Calculated properties

When GeO4Si (Cmmm) is calculated with PBEsol (remark: doubtful: two programs disagree under PBEsol), the bulk modulus is 262 GPa.
When Al2CoFe4 (R-3m) is calculated with EAM (force field), the bulk modulus is 137 GPa.
When CoInSb (F-43m) is calculated with r2SCAN, the bulk modulus is 102 GPa.
When AgGe2H6K (Pm) is calculated with r2SCAN, the bulk modulus is 9 GPa.
We ran N12 on B2GeN4Zn (I-42m) and found that its bulk modulus is 265 GPa.
When LaO4Pt (P-1) is calculated with PET-OMat-S (machine-learned potential), the bulk modulus is 78 GPa.
We ran r2SCAN on SSe3Ti4 (C2) (on the lattice of Zr4Se3S) and found that its bulk modulus is 54 GPa.
When Pb3Sn2CdS6 (C2/m) is calculated with r2SCAN, the bulk modulus is 41 GPa.